Pt3S2Se2Te2 (P3m1) (-1.5% uniaxial strain along [11-20]) was studied in rev-vdW-DF2, where its theoretical band-gap energy equals 0.00 eV.
Within HISS, Sn2CuNi8In (P3m1, No. 156) (using the PdNi8CuSn2 cell parameters) is found to have a theoretical band-gap energy of 0.00 eV.
Within v2-sregTM, Ga2NiRu2 (I4mm, No. 107) is found to have a theoretical band-gap energy of 0.00 eV.
AuCoBa2N2 (Pmmm, No. 47) was studied in r2SCAN, where its theoretical band-gap energy equals 0.00 eV.